Calculated properties

formula & symmetry & case & theory & result \\
\hline
YAg3Te3 & R-3 & start: r²SCAN & G0W0@r2SCAN & least direct gap by G0W0 from r2SCAN 1.93 eV; excess of the least direct gap over the band gap by G0W0 from r2SCAN 0.00 eV \\
Hf6ON & R-3 & - & r2SCAN+rVV10 & net moment 0.00 μB per atom \\
rhombohedral Si$_5$O(PO$_4$)$_6$ & No. 148 & (2$\bar{1}$$\bar{1}$6) slab & r²SCAN & surface energy 1.19 J/m² \\
tetragonal AgInSiS$_4$ & No. 82 & - & HSE & calculated least direct gap 3.25 eV; calculated band gap with spin-orbit coupling 2.90 eV \\